| crystal | symmetry | case | method | result |
|---|---|---|---|---|
| VInSn4 | P4/mcc | 119Sn Mössbauer spectrum | r²SCAN | Sn isomer shift δ (vs. CaSnO3 or SnO2) 2.43 mm/s; Sn Mössbauer ΔEQ 1.61 mm/s; principal EFG component Vzz at the Sn site -18.0 ×10²¹ V/m²; quadrupole asymmetry parameter for tin 0.71 |
| CsC10 | Im-3 | - | r²SCAN | principal EFG component Vzz at the Cs site 6.57 ×10²¹ V/m²; quadrupole asymmetry parameter for cesium 0.91; absolute value of the nuclear quadrupole coupling constant of cesium 0.545 MHz; highest zero-field quadrupole resonance frequency of the Cs nuclei 0.106 MHz |
| Ba2CeUS6 | P2_1/c | - | r2SCAN+rVV10 | nearest-neighbour bond length d(U–S) 2.61 Å; nearest-neighbour bond length d(Ce–S) 2.78 Å; nearest-neighbour bond length d(Ba–S) 3.14 Å |
| C8H8Br2CoN4 | I4_122 | - | r2SCAN+rVV10 | absolute value of the nuclear quadrupole coupling constant of nitrogen 3.38 MHz; highest zero-field quadrupole resonance frequency of the N nuclei 2.71 MHz; principal EFG component Vzz at the Br site 14.4 ×10²¹ V/m²; quadrupole asymmetry parameter for bromine 0.20; absolute value of the nuclear quadrupole coupling constant of bromine 108 MHz; highest zero-field quadrupole resonance frequency of the Br nuclei 54.2 MHz |